PdCa2 (P-62m) by r²SCAN -> formation energy from the elements -0.5 eV atom⁻¹
Mg6Sc6CsB18 (P-62m) by r²SCAN+rVV10 -> formation energy from the elements -0.5 eV atom⁻¹
Zr3Th3CN5 (Cm) by r²SCAN -> formation energy from the elements -1.6 eV atom⁻¹
IrTe2 (P-3m1) by r²SCAN+rVV10 -> formation energy from the elements -0.3 eV atom⁻¹